First-principles data

r2SCAN meta-GGA gives an O atom (bonded to 1 Ga and 3 Zn; 3.59 Å from the defect) at an O vacancy holding two H (charge +2; as one H on metal and a hydroxyl; the missing O was bonded to 2 In, 1 Ga and 1 Zn; nearest metals Ga at 1.7 Å, Zn at 2.2 Å, In at 2.3 Å, In at 2.3 Å and In at 3.7 Å) in a-InGaZnO4 model prepared by cooling at 270 K/ps (remark: not checked against measurements; a learned potential made the glass; without the cell's charged background, about 0.2 eV higher per unit of positive charge; with the core hole its sign may differ) an O 1s XPS binding energy shift (initial-state approximation) referenced to the mean of all O sites in the defect-free film of 0.32 eV and a ΔE_B(O 1s, initial state) with respect to the same site in the defect-free cell of 0.21 eV.